At the r2SCAN + T-matrix and Boltzmann transport level, Cl_i in 3C-SiC (No. 216) (BTE-RTA, T = 300 K, q = +1, n_def = 1e20 cm⁻³, carrier-phonon scattering not included) (remark: this method missed its lab check on dopants that give free carriers; the defect's scattering is probably a little low; may not be converged in the phonon mesh) shows a frequency below which phonons contribute 50% of κL of 2.1 THz and a phonon mean free path Λ corresponding to a normalized cumulative thermal conductivity of 50% of 2500 nm.
At the r2SCAN + T-matrix and Boltzmann transport level, Pt on Al's site in wurtzite AlN (P63mc) (charge -3, Pt relaxed off the site, no free-carrier scattering, 1e20 defects/cm³, 300 K, relaxation-time approximation) (remark: this method missed its lab check on dopants that give free carriers; the defect's scattering is probably a little low) shows a frequency below which phonons contribute 50% of κL of 6.2 THz and a phonon mean free path Λ corresponding to a normalized cumulative thermal conductivity of 50% of 39 nm.
According to HSE06 (partly with r2SCAN force constants) + T-matrix and Boltzmann transport, Sn_Ga in alpha-Ga2O3 (No. 167) (BTE-RTA, T = 300 K, q = +1, n_def = 1e20 cm⁻³, carrier-phonon scattering not included) (remark: the same calculation in r2SCAN missed its lab check on dopants that give free carriers; the defect's scattering is probably a little low) has a frequency below which phonons contribute 50% of κL of 2.6 THz and a phonon mean free path Λ corresponding to a normalized cumulative thermal conductivity of 50% of 59 nm.
At the PBEsol (partly with r2SCAN force constants) + T-matrix and Boltzmann transport level, N_O in tetragonal GeO2 (neutral charge state, 1 unpaired electron, defect concentration 1 × 10²⁰ cm⁻³, T = 300 K, RTA) (remark: the same calculation in r2SCAN missed its lab check; leaves out scattering by the defect's spin or reorientation) shows a frequency below which phonons contribute 50% of κL of 4.0 THz and a phonon mean free path Λ corresponding to a normalized cumulative thermal conductivity of 50% of 59 nm.
At the r2SCAN + T-matrix and Boltzmann transport level, Gd_Si in Si-I (RTA at 300 K, 1×10²⁰ cm⁻³ defects in the +1 charge state, Gd displaced from the lattice site on relaxation, without phonon–carrier scattering) (remark: this method missed its lab check on dopants that give free carriers) shows a frequency below which phonons contribute 50% of κL of 2.7 THz and a phonon mean free path Λ corresponding to a normalized cumulative thermal conductivity of 50% of 77 nm.
At the HSE06 (partly with r2SCAN force constants) + T-matrix and Boltzmann transport level, Sr_Mg in periclase (MgO) (neutral defects, 1 × 10²⁰ cm⁻³, 300 K, RTA) (remark: the same calculation in r2SCAN missed its lab check) shows a frequency below which phonons contribute 50% of κL of 6.1 THz and a phonon mean free path Λ corresponding to a normalized cumulative thermal conductivity of 50% of 27 nm.
At the PBEsol (partly with r2SCAN force constants) + T-matrix and Boltzmann transport level, Co_In in bixbyite In2O3 (No. 206) (In site symmetry S6, defect charge 0, N_def = 1e20 cm^-3, temperature 300 K, relaxation-time approx.) (remark: the same calculation in r2SCAN missed its lab check) shows a frequency below which phonons contribute 50% of κL of 1.5 THz and a phonon mean free path Λ corresponding to a normalized cumulative thermal conductivity of 50% of 120 nm.
According to r2SCAN + T-matrix and Boltzmann transport, O_i in BN (No. 216) (BTE-RTA, T = 300 K, q = -2, n_def = 1e20 cm⁻³, carrier-phonon scattering not included) (remark: this method missed its lab check on dopants that give free carriers; the defect's scattering is probably a little low) has a frequency below which phonons contribute 50% of κL of 4.8 THz and a phonon mean free path Λ corresponding to a normalized cumulative thermal conductivity of 50% of 890 nm.
According to r2SCAN + T-matrix and Boltzmann transport, B_i in zincblende AlAs (No. 216) (BTE-RTA, T = 300 K, q = +1, n_def = 1e20 cm⁻³, carrier-phonon scattering not included) (remark: this method missed its lab check on dopants that give free carriers; the defect's scattering is probably a little low) has a frequency below which phonons contribute 50% of κL of 2.4 THz and a phonon mean free path Λ corresponding to a normalized cumulative thermal conductivity of 50% of 120 nm.
According to r2SCAN + T-matrix and Boltzmann transport, P_O in alpha-Al2O3 (defect charge +5, off-center P resembling an interstitial next to a vacancy, scattering by free carriers excluded, 1e20 defects per cm³, at 300 K within the RTA) (remark: this method missed its lab check on dopants that give free carriers; the defect's scattering is probably a little low) has a frequency below which phonons contribute 50% of κL of 3.4 THz and a phonon mean free path Λ corresponding to a normalized cumulative thermal conductivity of 50% of 55 nm.
According to PBEsol (partly with r2SCAN force constants) + T-matrix and Boltzmann transport, Au_Zn in wurtzite ZnO (RTA at 300 K, 1×10²⁰ cm⁻³ defects in the -1 charge state, Au displaced from the lattice site on relaxation, without phonon–carrier scattering) (remark: the same calculation in r2SCAN missed its lab check on dopants that give free carriers; the defect's scattering is probably a little low) has a frequency below which phonons contribute 50% of κL of 2.3 THz and a phonon mean free path Λ corresponding to a normalized cumulative thermal conductivity of 50% of 34 nm.
According to PBEsol (partly with r2SCAN force constants) + T-matrix and Boltzmann transport, Cr_Zn in ZnInGaO4 (No. 160) (RTA at 300 K, ordered configuration, 1×10²⁰ cm⁻³ defects in the +2 charge state with 2 unpaired electrons each, without scattering by free carriers) (remark: the same calculation in r2SCAN missed its lab check on dopants that give free carriers; the defect's scattering is probably a little low; leaves out scattering by the defect's spin or reorientation; the real, disordered material conducts heat much less well) has a frequency below which phonons contribute 50% of κL of 1.4 THz and a phonon mean free path Λ corresponding to a normalized cumulative thermal conductivity of 50% of 230 nm.
At the r2SCAN + T-matrix and Boltzmann transport level, O_As in zincblende InAs (BTE-RTA, T = 300 K, q = +1, n_def = 1e20 cm⁻³, carrier-phonon scattering not included) (remark: this method missed its lab check on dopants that give free carriers; the defect's scattering is probably a little low; the host's gap nearly or wholly closes in this functional; rough, as an atom is too loosely held to be harmonic) shows a frequency below which phonons contribute 50% of κL of 1.4 THz and a phonon mean free path Λ corresponding to a normalized cumulative thermal conductivity of 50% of 51 nm.
At the PBEsol (partly with r2SCAN force constants) + T-matrix and Boltzmann transport level, Zn_In in wurtzite InN (BTE-RTA, T = 300 K, q = -1, n_def = 1e20 cm⁻³, carrier-phonon scattering not included) (remark: the same calculation in r2SCAN missed its lab check on dopants that give free carriers; the defect's scattering is probably a little low; the host's gap nearly or wholly closes in this functional) shows a frequency below which phonons contribute 50% of κL of 2.0 THz and a phonon mean free path Λ corresponding to a normalized cumulative thermal conductivity of 50% of 240 nm.
At the HSE06 (partly with r2SCAN force constants) + T-matrix and Boltzmann transport level, N_i in C (No. 227) (BTE-RTA, T = 300 K, q = +1, n_def = 1e20 cm⁻³, carrier-phonon scattering not included) (remark: the same calculation in r2SCAN missed its lab check on dopants that give free carriers; from a small supercell, whose images affect the defect strongly) shows a frequency below which phonons contribute 50% of κL of 5.0 THz and a phonon mean free path Λ corresponding to a normalized cumulative thermal conductivity of 50% of 1500 nm.
According to r2SCAN + T-matrix and Boltzmann transport, W_Ga in wurtzite GaN (No. 186) (BTE-RTA, T = 300 K, q = +3, n_def = 1e20 cm⁻³, carrier-phonon scattering not included) (remark: this method missed its lab check on dopants that give free carriers; the defect's scattering is probably a little low) has a frequency below which phonons contribute 50% of κL of 1.7 THz and a phonon mean free path Λ corresponding to a normalized cumulative thermal conductivity of 50% of 1100 nm.
According to HSE06 (partly with r2SCAN force constants) + T-matrix and Boltzmann transport, O on N's site in β-Si3N4 (P63/m) (2c (on the threefold axis) N site, charge +1, no free-carrier scattering, 1e20 defects/cm³, 300 K, relaxation-time approximation) (remark: the same calculation in r2SCAN missed its lab check on dopants that give free carriers; the defect's scattering is probably a little low; this method makes the pure crystal's conductivity far too high) has a frequency below which phonons contribute 50% of κL of 4.7 THz and a phonon mean free path Λ corresponding to a normalized cumulative thermal conductivity of 50% of 280 nm.
At the r2SCAN + T-matrix and Boltzmann transport level, Te_Ge in diamond-cubic Ge (BTE-RTA, T = 300 K, q = +2, n_def = 1e20 cm⁻³, carrier-phonon scattering not included) (remark: this method missed its lab check on dopants that give free carriers) shows a frequency below which phonons contribute 50% of κL of 1.1 THz and a phonon mean free path Λ corresponding to a normalized cumulative thermal conductivity of 50% of 640 nm.
At the r2SCAN + T-matrix and Boltzmann transport level, F_P in cubic AlP (neutral, off-site F, vacancy–interstitial-like, defect concentration 1×10²⁰ cm⁻³, 300 K, RTA) (remark: this method missed its lab check) shows a frequency below which phonons contribute 50% of κL of 2.1 THz and a phonon mean free path Λ corresponding to a normalized cumulative thermal conductivity of 50% of 300 nm.
At the PBEsol (partly with r2SCAN force constants) + Boltzmann transport (3- and 4-phonon and isotope scattering) level, monoclinic ZrO2 (relaxation time approximation (RTA), T = 300 K) (remark: the host's anharmonic force constants fit less well than usual) shows a frequency below which phonons contribute 10% of κL of 0.89 THz, a frequency below which phonons contribute 50% of κL of 2.8 THz and a frequency below which phonons contribute 90% of κL of 8.0 THz.
At the r2SCAN + T-matrix and Boltzmann transport level, Fe_Ge in zincblende Ge0.5Si0.5 (ordered structure, neutral defects at 1 × 10²⁰ cm⁻³, 300 K, RTA) (remark: this method missed its lab check; the real, disordered material conducts heat much less well) shows a frequency below which phonons contribute 50% of κL of 1.9 THz and a phonon mean free path Λ corresponding to a normalized cumulative thermal conductivity of 50% of 760 nm.
At the r2SCAN + T-matrix and Boltzmann transport level, C on Ga's site in zinc-blende GaSb (F-43m) (charge +1, no free-carrier scattering, 1e20 defects/cm³, 300 K, relaxation-time approximation) (remark: this method missed its lab check on dopants that give free carriers; the defect's scattering is probably a little low) shows a frequency below which phonons contribute 50% of κL of 1.1 THz and a phonon mean free path Λ corresponding to a normalized cumulative thermal conductivity of 50% of 630 nm.
At the r2SCAN + T-matrix and Boltzmann transport level, N_i in zincblende BP (No. 216) (BTE-RTA, T = 300 K, q = +1, n_def = 1e20 cm⁻³, carrier-phonon scattering not included) (remark: this method missed its lab check on dopants that give free carriers) shows a frequency below which phonons contribute 50% of κL of 3.4 THz and a phonon mean free path Λ corresponding to a normalized cumulative thermal conductivity of 50% of 750 nm.
At the HSE06 (partly with r2SCAN force constants) + T-matrix and Boltzmann transport level, P_Sb in AlSb (No. 216) (neutral defects, 1 × 10²⁰ cm⁻³, 300 K, RTA) (remark: the same calculation in r2SCAN missed its lab check) shows a frequency below which phonons contribute 50% of κL of 1.3 THz and a phonon mean free path Λ corresponding to a normalized cumulative thermal conductivity of 50% of 520 nm.
According to PBEsol (partly with r2SCAN force constants) + T-matrix and Boltzmann transport, S_As in zincblende GaAs (BTE-RTA, T = 300 K, q = +1, n_def = 1e20 cm⁻³, carrier-phonon scattering not included) (remark: the same calculation in r2SCAN missed its lab check on dopants that give free carriers; the defect's scattering is probably a little low) has a frequency below which phonons contribute 50% of κL of 1.5 THz and a phonon mean free path Λ corresponding to a normalized cumulative thermal conductivity of 50% of 230 nm.
According to r2SCAN + T-matrix and Boltzmann transport, F_As in cubic BAs (No. 216) (charge state +1, 1 unpaired electron, off-center F, free-carrier scattering neglected, defect concentration 1×10²⁰ cm⁻³, T = 300 K, RTA) (remark: this method missed its lab check on dopants that give free carriers; leaves out scattering by the defect's spin or reorientation) has a frequency below which phonons contribute 50% of κL of 1.7 THz and a phonon mean free path Λ corresponding to a normalized cumulative thermal conductivity of 50% of 710 nm.